Simulation summary

Within AK13, Li2MnSiSe4 in I-42m is found to have a total magnetic moment per atom of 0.62 Bohr magnetons per atom.
Within MACE-MPA-0 (machine-learned potential), Pt2Li3 in I4/mmm (remark: doubtful: it relaxed to a cell whose proportions differ from the given one's by over 8%) is found to have a B_0 of 56 GPa.
Within MS-B86bl, tetragonal Y-Ru-Sn compound YRu4Sn6 in I-42m (remark: doubtful: it includes the strain energy of another functional's geometry) is found to have an enthalpy of formation of -0.37 eV atom⁻¹.
TaV3O8 in R-3 was studied in r²SCAN, where its total magnetic moment per atom equals 0.33 Bohr magnetons per atom.
Within r2SCAN+rVV10, tetragonal Ti-Ag-Al compound TiAg2Al5 in I4/mmm (on the lattice of TiCo2Al5) is found to have a DOS near E_F (about ±0.2 eV) of 0.356 states/eV per atom.
L12 Pt3Mn (spins parallel) was studied in PBEsol, where its total magnetic moment per atom equals 1.06 Bohr magnetons per atom. In experiments on Pt3Mn (Cu3Au type, Pm-3m), the saturation moment per atom is 1.01 μB (0 K, ordered state).
Within vdW-DF2, orthorhombic tantalum niobium nitride TaNbN2 in Imm2 (-3% biaxial strain in the (001) plane) is found to have a total energy per atom referenced to zero strain of 49.63 meV atom⁻¹ and a mean in-plane stress σ_∥ (positive = tensile) of -24.08 GPa.
triclinic N (elemental nitrogen) in P-1 was studied in rev-vdW-DF2, where its CBM effective mass equals 1.35 m_e.
Sr3Sc2O6 in I4/mmm was studied in HSE06, where its theoretical direct band gap equals 4.030 eV.
Within r2SCAN+rVV10, tetragonal Hf-Cr compound Hf8Cr in I4/mmm (on the lattice of Nb8Cr) is found to have a DOS near E_F (about ±0.2 eV) of 1.273 states/eV per atom.
Pd5Cu in P4/mmm was studied in PBEsol, where its B_0 equals 199 GPa.
Within HSE06, cubic yttrium carbide Y4C3 in I-43d is found to have an enthalpy of formation of -0.38 eV atom⁻¹.